Computed values

Q: What does DFT (PBEsol) give for SnK2Se3 (P-1) (-0.5% equibiaxial strain in (001))?
A: The cell volume per atom is 32.6 A^3/atom.